Computed values

fourth transition state in the aqueous cleavage of the Si-N bond of Si(NH2)2(OH)-NH2 (a cluster model of silicon nitride) by HF with HCl, 3 further explicit waters, etchant at 1 mol/L, its parts already together, associative path; at this point: Si-F forms
functional: B3LYP-D4/C-PCM
Si-N bond distance (bond to the leaving group): 1.895 Å
imaginary frequency magnitude: 129 cm⁻¹
Si-F distance (forming bond): 2.625 Å
bond angle between the attacking and departing groups: 68 degrees